Calculated properties

Within ωB97M-V//r²SCAN+rVV10, the reaction O-H* + O-Zr(NEtMe)3* → (O)2Zr(NEtMe)2* + HNEtMe (later ligand exchange; following O-H* + Zr(NEtMe)4 → O-Zr(NEtMe)3* + HNEtMe; the grafted Zr is bonded to one O of the surface) on amorphous SiO2 surface with an OH density of 4.1 nm⁻² (surface supercell of 1.45 nm²) (remark: not checked against measurements; one patch of a glass that a learned potential made) is found to have a ΔE_rxn (separated products, best site found) of -0.15 eV. the gas-phase dissociative ionization e⁻ + GeMe3(OiPr) → GeMe2(OiPr) + CH3⁺ + 2 e⁻ was studied in B2GP-PLYP-D3(BJ)//ωB97X-D3(BJ) (remark: not checked against measurements), where its thermochemical threshold Eth(0 K) equals 13.14 eV. Within rev-vdW-DF2, Mo(cyclo[CCHCHCHCH])(CO)2(NO) on Mo(111) is found to have a net Bader charge of the adsorbate of -3.23 e, an adsorbate-induced work function change, one adsorbate per 1.55 nm² of -0.04 eV and a highest harmonic wavenumber of the adsorbate of 3158 1/cm. Within r²SCAN+rVV10 on r²SCAN geometries, an interstitial Ba atom in fluorinated silicate glass (SiOF) containing 7% F (charge state q = 0, lowest-energy site per supercell, averaged over supercells) (remark: not checked against measurements; the glass is a bond-switching model) is found to have an E_sol vs. bulk Ba of -1.21 eV and an insertion energy relative to an isolated Ba atom of -3.41 eV. Within r²SCAN with half a core hole, an O atom (neighbours In at 2.08 Å (which has 5 O), In at 2.28 Å (6 O), In at 2.32 Å (6 O), In at 2.52 Å (6 O)) in amorphous In2O3 (defect-free, quenched sample 2, 1 eV broadening, energy scale calibrated to ZnO's measured peak) (remark: such values missed their lab check; a learned potential made the glass) is found to have an E_onset (O K-edge, σ = 0.25 Mb) of 530.81 eV, an O K-edge XAS centroid (528–548 eV) of 537.75 eV, a photon energy of the 1st of 4 absorption maxima at the oxygen K edge of 532.6 eV, an energy of the 2nd of 4 peaks in the O K-edge XANES of 534.4 eV, a hν at O K-edge XAS peak 3 of 4 of 536.7 eV and a location of the 4th of 4 maxima in the O K-edge absorption cross-section of 546.9 eV. Within LAK on r²SCAN geometries, an In atom (neighbours O at 2.12, 2.16, 2.20, 2.23 and 2.25 Å; nearest metal Ga at 3.04 Å; 2.1 Å from the defect) with the most spin in its sphere at an O vacancy (charge +1; the missing O was bonded to 1 In and 2 Ga; nearest metals Ga at 2.0 Å, In at 2.1 Å, Ga at 2.6 Å, Ga at 2.9 Å and In at 3.6 Å) in amorphous In-Ga-O with In:Ga = 2:1 (remark: a learned potential made the glass; the structure isn't a minimum in HSE06; it may ionize in a larger cell; this form is never the stable one in HSE06) is found to have an atomic s spin population ρs in the PAW sphere of 0.078 electrons, an on-site p spin magnetisation within the PAW radius of 0.048 electrons and a d spin density integrated over the atom's PAW sphere of 0.008 electrons. Within RPBE, the Σ9 (110) twist grain boundary in fcc Al (remark: not checked against measurements; the cut leaves faces that lie above the crystal's plain ones) is found to have a work of separation of 1.36 J/m2. tetragonal (P42/nmc) Hf0.5Zr0.5O2 with Sr on 3.12% of the cation sites and compensating vacancies on 1.56% of the O sites (clamped to the polar phase's (001) plane at -2% biaxial strain, in its own lowest orientation, one quasi-random Zr16Hf15SrO63 cell) was studied in GGA-PBEsol (remark: not checked against measurements), where its mean high-frequency relative permittivity equals 5.32. 3C-SiC (F-43m) with Ga on 6.25% of the C sites (3.0×10²¹ cm⁻³) (periodic array of neutral dopants, at the undoped r2SCAN lattice, no spin-orbit coupling) was studied in r²SCAN (remark: not checked against measurements; its carriers are neither clearly free nor bound; the valence band edge is ill-defined), where its calculated mean energy of the lowest impurity band in the gap (above the valence band edge) equals 0.66 eV, its calculated bottom of the lowest impurity band in the gap (above the valence band edge) equals 0.46 eV, its calculated top of the lowest impurity band in the gap (above the valence band edge) equals 1.37 eV, its filling of the lowest impurity band in the gap equals 98 %, its share on Ga of the lowest impurity band in the gap equals 32 % and its share on Ga's neighbors of the lowest impurity band in the gap equals 27 %. a free pair of neutral fluorine and iron atoms (lowest state found, E_int/Vnn, with Vnn the nuclear repulsion energy) was studied in scalar-relativistic r²SCAN (remark: not checked against measurements), where its φ(r = 0.4 Å) equals 0.112, its φ(r = 0.45 Å) equals 0.0872, its φ(r = 0.5 Å) equals 0.0681, its φ(r = 0.6 Å) equals 0.0426, its φ(r = 0.7 Å) equals 0.0279 and its φ(r = 0.8 Å) equals 0.0189. An O atom (neighbours Ga at 1.84 Å (which has 4 O), In at 2.16 Å (6 O), Zn at 2.19 Å (5 O), In at 2.32 Å (6 O)) in low-density amorphous InGaZnO4 (5.53 g/cm³) (no defects, quench #2, broadening = 1 eV, energy calibrated to expt. ZnO peak) was studied in LAK with a full core hole on r²SCAN geometries (remark: such values missed their lab check; a learned potential made the glass), where its E_onset (O K-edge, σ = 0.25 Mb) equals 531.90 eV, its O K-edge XAS centroid (528–548 eV) equals 538.12 eV, its photon energy of the 1st of 2 absorption maxima at the oxygen K edge equals 534.8 eV and its energy of the 2nd of 2 peaks in the O K-edge XANES equals 537.7 eV. NiAs-type BiPt (r2SCAN-relaxed structure) was studied in LAK, where its ⟨vF⟩ equals 10.7 ×10⁵ m/s.